First-principles data

Ru3Ni (Cmc21), (110) surface, 9.0 Å film / r2SCAN / work function Φ: 4.78 eV
wurtzite GaAs (P63mc), (10-10) surface, 13.8 Å film / SevenNet-0 (machine-learned potential) / γ_surf: 0.48 J/m^2 [expt.: GaAs (F-43m): surface energy 0.73 J/m² (single crystal, (110) face, indentation bend fracture)]
PtPdZn2 (Cmcm), (001) facet, d_slab = 6.1 Å / PBEsol (remark: doubtful) / N(E) within ~0.2 eV of EF: 0.362 states/eV per atom
MnFeNi2 (I-4m2), (100) facet, d_slab = 5.2 Å / PBEsol (remark: not the ground state; doubtful) / N(E) within ~0.2 eV of EF: 1.034 states/eV per atom
B2 cesium hydride, (110) facet, d_slab = 13.6 Å / PBE / ionization energy: 2.84 eV
ordered Ge0.5Si0.5O2 (Cmmm), (100) facet, d_slab = 6.1 Å / WC / electron affinity χ: 5.23 eV
ordered Cd0.4Zn0.6S0.6Se0.4 (R3m) / Stillinger-Weber (force field) / elastic stiffness c44: 33.57 GPa / Poisson's ratio from the Hill-averaged bulk and shear moduli: 0.275 / speed of sound (longitudinal, polycrystalline): 4.919 km s⁻¹ / transverse wave speed cT in a polycrystalline solid: 2.741 km s⁻¹ / θD from elastic constants: 319.4 K
Sc2S2Se (I-4m2) / LDA / V/N: 22.8 Å³/atom
ordered FeSe0.5Te0.5 (P-6m2), (11-20) facet, d_slab = 8.0 Å / PBE / work function Φ: 4.89 eV
ordered AlP0.75As0.25 (R3m), (11-20) facet, d_slab = 3.9 Å / PBE / γ_surf: 0.66 J/m^2
CuInTe2 (C2/m), (010) surface, 8.3 Å film / PBE / mean distance to the closest neighbouring atom: 2.729 Å / distance between the top and bottom atomic planes of the slab: 6.383 Å / shortest interatomic distance: 2.634 Å
V2W2MoC3N2 (Cm), S incorporated on the C sublattice (next to 2 Mo, 1 V and 3 W), with 16.7% sulfur / r²SCAN+rVV10 / N(E) within ~0.4 eV of EF: 0.226 states/eV per atom
L11 PtCu (R-3m), (11-20) facet, d_slab = 9.5 Å / LDA / N(E) within ~0.2 eV of EF: 0.583 states/eV per atom
Ga2AlPAs2 (P3m1), (11-20) facet, d_slab = 10.0 Å / SCAN (remark: doubtful: it includes the strain energy of another functional's geometry) / γ_surf: 0.81 J/m^2
B6N3SbP2 (P31m) / PBE (remark: doubtful: the cell and its end members may not have kept one structure) / B2NP–B2NSb mixing energy (P3m1 endmembers as reference): 45.68 meV/atom
Ta4Co2N (Fd-3m), neutral interstitial H, 28-site supercell, all Δμ = 0 relative to the elemental phases / PBE / defect formation energy: 0.07 eV
auric oxide (Fdd2), (010) facet, d_slab = 9.6 Å / r2SCAN / ionization energy: 6.72 eV
NiFe (C2), Co incorporated on the Fe sublattice (site 2 of 3), with 5.56% cobalt / r2SCAN / N(E) within ~0.4 eV of EF: 0.679 states/eV per atom / electron spin polarization in an energy window around EF: -58.44 % / total spin magnetic moment of the cell: 63.08 μ_B / maximum site-projected spin moment: 3.017 μ_B
tetragonal zirconium oxysulfide (P4/nmm) / r2SCAN / unit cell dimension a: 3.601 Å / lattice constant c: 6.375 Å
AuAg3 (P-6m2), Pt incorporated on the Au sublattice, with 11.1% platinum / PBEsol / unit cell dimension a: 2.865 Å / lattice constant c: 9.368 Å / average distance from the impurity site to the 12 nearest atoms: 2.860 Å / per-atom volume change ΔV/V0: -0.308 %
ordered SnS1.5Te0.5 (R-3m), neutral vacancy on the Te sublattice, 24-site supercell, all Δμ = 0 relative to the elemental phases / r2SCAN (remark: doubtful: it includes the strain energy of another functional's geometry) / defect formation energy: 0.84 eV
TiTa2NbC4 (P2/m) / PBEsol / N(E) within ~0.4 eV of EF: 0.324 states/eV per atom
Lu8Te (P-62m), W incorporated on the Lu sublattice (13-fold site), 1-in-24 replacement / r2SCAN / unit cell dimension a: 8.943 Å / lattice constant c: 3.624 Å / average distance from the impurity site to the 13 nearest atoms: 3.421 Å / per-atom volume change ΔV/V0: -2.619 %
Mo2S3Se (P2/m) / LDA / hole eff. mass (directional harmonic avg.): 0.759 m0